DFT results

Zr diffusion along the Σ3(111)[1$\bar{1}$0] symmetric tilt GB in fcc Cu by GGA-PBEsol (remark: the same calculation in r2SCAN missed its lab check) -> relative energy of substitutional Zr, referenced to the most stable Zr state there 0.00 eV, energy of the Zr_Cu–v_Cu pair above the most favourable Zr configuration there 0.92 eV